Computed values

transition-state theory with Eckart tunneling on ωB97M-V//ωB97X-D3(BJ) gives the homogeneous gas-phase protolytic reaction between Ga(C2H5)3 and CH3OH producing Ga(C2H5)2(CH3O) and C2H6 (remark: this method missed its lab check on rates) a log10 of the rate constant in cm³ molecule⁻¹ s⁻¹ (100 °C, high-pressure limit) of -18.9, a log10 of the rate constant in cm³ molecule⁻¹ s⁻¹ (200 °C, high-pressure limit) of -18.1, a log10 of the rate constant in cm³ molecule⁻¹ s⁻¹ (300 °C, high-pressure limit) of -17.4 and a log10 of the rate constant in cm³ molecule⁻¹ s⁻¹ (400 °C, high-pressure limit) of -17.0.